Calculated properties

monoclinic NaFeHfTe4 (Cm)
functional: DFT-r2SCAN
remark: doubtful
average nearest-neighbor distance at the 6-coordinate Fe site: 2.725 Å